{"formula": "OH adsorption complex on clean W(110)", "case": "coverage 0.88 per nm², intact", "xc": "rev-vdW-DF2", "remark": "the same calculation in r2SCAN+rVV10 missed its lab check", "ΔE_ads (negative means binding) [eV]": -4.40}
{"formula": "N2 adsorbed on Co(0001)", "xc": "optB88-vdW//rev-vdW-DF2", "remark": "the same calculation in rev-vdW-DF2 missed its lab check", "binding energy to the surface (negative if bound) [eV]": -0.57, "E_form using NH3 gas and H2 gas as references [eV]": 0.97}
{"formula": "HfCl4 on clean β-Si3N4(0001)", "case": "coverage 0.67 per nm², intact", "xc": "RPA+rSE@PBEsol//r2SCAN+rVV10", "remark": "not checked against measurements; partly dissociated, with a bond stretched by over 18%; the surface is metastable, as it has a lower form", "ΔE_ads (negative means binding) [eV]": -5.78}
{"formula": "CH3 on the Al-terminated (110) surface of Al3Ti", "xc": "r2SCAN+rVV10//rev-vdW-DF2", "remark": "the same calculation in rev-vdW-DF2 missed its lab check", "binding energy to the surface (negative if bound) [eV]": -1.76, "E_form using CH4 gas and H2 gas as references [eV]": 0.59}
{"formula": "atomic O adsorbed on Ge(100)-(2×1), with one Cl on each dimer atom", "case": "coverage 0.78 per nm²", "xc": "r2SCAN+rVV10", "remark": "not checked against measurements; a bond of the surface opens", "ΔE_ads (negative means binding) [eV]": -5.47, "adsorption energy with respect to 1/2 O2(g) [eV]": -2.64}
{"formula": "SiH(NMe2)3 adsorbed on amorphous InGaZnO4 with 6.9 OH per nm²", "case": "coverage 0.86 per nm², intact", "xc": "HSE06-D3//r2SCAN+rVV10", "remark": "not checked against measurements; one small patch, and a learned potential made the glass; the surface is metastable, as it has a lower form; at best metastable, as a reacted form is lower in r2SCAN+rVV10", "ΔE_ads (negative means binding) [eV]": -1.18}
{"formula": "Co(CO)3(NO) adsorbed on CoSi(100) exposing both Co and Si atoms", "xc": "rev-vdW-DF2", "remark": "this method missed its lab check; a pose with a barely broken bond is lower; some starts fell apart, so it may be short-lived", "binding energy to the surface (negative if bound) [eV]": -1.92, "ΔE_form, energy zero set by solid Co and CH4, H2O, NH3 and H2 gases [eV]": 6.69}
{"formula": "1,3-dimethylimidazol-2-ylidene adsorbed on Si(100)-(2×1), with one Cl on each dimer atom", "case": "coverage 0.85 per nm², intact", "xc": "HSE06-D3//r2SCAN+rVV10", "remark": "not checked against measurements; a bond of the surface opens", "ΔE_ads (negative means binding) [eV]": -1.10}